DFT results

Crystal; Space group; Theory; Result
CaAu2ZnAl2; P-3m1; r2SCAN; "ε_2 at 3 eV excluding the intraband (Drude) term 13; ε_2 at 5 eV excluding the intraband (Drude) term 4.1"
monoclinic C10H8N4O3S; #4; r2SCAN+rVV10; cell volume per atom 10.1 Å3/atom
Ca6AsP2N; P21/c; r2SCAN; "modulus of rigidity (G) 25.8 GPa; Young's modulus of elasticity 66.5 GPa; Poisson's ratio 0.29; D_calc 2.63 g/cc; bulk modulus B 51.7 GPa; universal elastic anisotropy index 0.71"
Cs2GaNpBr6; C2/m; r2SCAN+U; cell volume per atom 40.2 Å3/atom
monoclinic PuPa2K2Se6; #12; r2SCAN+rVV10; "number of electrons in occupied 5f states per Pu atom 5.6; band center ε_5f − E_F of occupied Pu states -0.77 eV; number of electrons in occupied 4p states per Se atom 4.6; band center ε_4p − E_F of occupied Se states -3.66 eV"
triclinic C18H12CuN6S4; #2; HSE06; theoretical direct gap E_g^dir 2.05 eV
rhombohedral Ni2CrTi3P6O24; #146; r2SCAN+U; net magnetization 0.06 μB per atom
tetragonal Ni3CoLa2P4; #115; r2SCAN; "elastic stiffness constant C11 229 GPa; elastic stiffness constant C12 83.4 GPa; elastic stiffness constant C13 92.8 GPa; elastic stiffness constant C33 217 GPa; elastic stiffness constant C44 107 GPa; elastic stiffness constant C66 71.7 GPa"
monoclinic CuSmS2; #14; r2SCAN; "Cu–S nearest-neighbor distance 2.31 Å; Sm–S nearest-neighbor distance 2.80 Å"
trigonal CoMg2Br6; #162; HSE06; theoretical direct gap E_g^dir 3.89 eV
tetragonal SnTiHf; #129; r2SCAN; cell volume per atom 20.6 Å3/atom
hexagonal Ni3Si (trinickel silicide); #194; r2SCAN; "number of electrons in occupied 3d states per Ni atom 8.9; band center ε_3d − E_F of occupied Ni states -2.17 eV; number of electrons in occupied 3p states per Si atom 3.1; band center ε_3p − E_F of occupied Si states -5.10 eV"
cubic FeLa3Sr; #221; r2SCAN; largest spin magnetic moment in an atom-centered sphere 1.77 Bohr magnetons
tetragonal CrW4; #87; r2SCAN; "electric field gradient (EFG) V_zz at tungsten nuclei 4.06 ×10²¹ V/m²; η_Q(W) 0.72; electric field gradient (EFG) V_zz at chromium nuclei 0.71 ×10²¹ V/m²; η_Q(Cr) 0.00; Cr quadrupolar coupling constant C_Q (absolute value) 2.56 MHz; highest ν_NQR(Cr) 1.28 MHz"
trigonal NbLi2K3F9; #164; r2SCAN shifted to the HSE06 gap; "theoretical blueshift of the absorption onset from the bandgap 0.04 eV; threshold energy for direct absorption of 10 per micrometer 8.20 eV; direct optical absorption coefficient α at λ = 589 nm 0.00 per μm; ideal solar cell efficiency for a 0.5 μm thick absorber with direct absorption only 2.6 %"
monoclinic GeH3SCl3; #8; r2SCAN+rVV10 shifted to the HSE06 gap; "index of refraction at 16° to the a-axis for a wavelength of 589 nm 2.10; index of refraction at 589 nm for light polarized 14° from the c-axis 2.14; refractive index at 589 nm for light polarized along b 2.17"
monoclinic Zn22Mn3; #12; r2SCAN; "bare plasma frequency ω_pl 3.66 eV; root-mean-square Fermi velocity 5.43 ×10⁵ m/s; λ × ρ_0 21.7 ×10⁻¹⁶ Ω m²; lowest free-carrier plasma energy 2.86 eV; largest intraband plasma frequency 4.02 eV; electrical resistivity times electron mean free path (ρ·λ) for transport along the best axis 18.4 ×10⁻¹⁶ Ω m²"
orthorhombic Ir2MgY2; #71; r2SCAN; "shortest Ir–Ir distance 2.63 Å; Mg–Ir nearest-neighbor distance 2.69 Å; Y–Ir nearest-neighbor distance 2.95 Å"
orthorhombic ordered Cs0.25K0.5Li0.25H; #63; r2SCAN; cell volume per atom 21.6 Å3/atom
Cs2RuO2F4; C2/m; r2SCAN; "electric field gradient (EFG) V_zz at cesium nuclei -2.22 ×10²¹ V/m²; η_Q(Cs) 0.73; Cs quadrupolar coupling constant C_Q (absolute value) 0.184 MHz; highest ν_NQR(Cs) 0.037 MHz; electric field gradient (EFG) V_zz at ruthenium nuclei -12.8 ×10²¹ V/m²; η_Q(Ru) 0.05"
rhombohedral Sn4InAs5; #160; r2SCAN+rVV10; "In–As nearest-neighbor distance 2.59 Å; Sn–As nearest-neighbor distance 2.60 Å"
La4RhIrAu2; P2/m; r2SCAN; "ε_2 at 0.5 eV excluding the intraband (Drude) term 52; ε_2 at 0.75 eV excluding the intraband (Drude) term 18; ε_2 at 1 eV excluding the intraband (Drude) term 17; ε_2 at 1.25 eV excluding the intraband (Drude) term 24; ε_2 at 1.5 eV excluding the intraband (Drude) term 28; ε_2 at 2 eV excluding the intraband (Drude) term 17"
triclinic RuPbF6; #2; r2SCAN; "spin splitting between the valence band edges 0.65 eV; onset of opposite-spin states above the bottom of the conduction band 1.20 eV"
tetragonal Ca4SiP; #141; r2SCAN; bulk resistivity times mean free path along the axis where the product is largest 41.6 ×10⁻¹⁶ Ω m²